Computed values

compound, case, method, remark, shortest bond from adsorbate Al to surface Ru [Å], shortest bond from adsorbate Al to surface Al [Å], shortest bond from adsorbate C to surface Al [Å], longest Al-C bond length within the adsorbate [Å], C-H bond length within the adsorbate [Å]
"Al(CH₃)₂(ads) on RuAl(100) (Al-term., 6.5 CH₃/nm² preadsorbed)", simulation cell of 1.07 nm² in the surface plane, rev-vdW-DF2, "the layer rearranges into a higher form than its reference, and a lower one may exist; an adsorbed state may be short-lived", 2.50, 2.57, 2.24, 2.09, 1.10